When scandium-doped wurtzite AlN (41.7% of cation sites) ((0001) film, εxx = εyy = +3%, single SQS cell (Al28Sc20N48), single ferroelectric domain) is calculated with r2SCAN+rVV10 (remark: not checked against measurements), the piezoelectric constant e31 is -0.87 C/m², the piezoelectric constant e15 is -0.05 C/m² and the piezoelectric constant e31,f of a clamped film is -6.69 C/m².

When polar orthorhombic (Pca21) ZrO2 with Ga on 12.5% of the cation sites and F on 6.25% of the anion sites (cell and ions relaxed to zero stress, single Zr28Ga4O60F4 SQS cell, single-domain state, 1 along the long axis, 3 along P measured from the fluorite phase) is calculated with r2SCAN+rVV10 (remark: not checked against measurements), the piezoelectric constant e31 is -2.12 C/m², the piezoelectric constant e32 is -2.30 C/m², the piezoelectric constant e15 is -0.17 C/m² and the piezoelectric constant e24 is 0.85 C/m².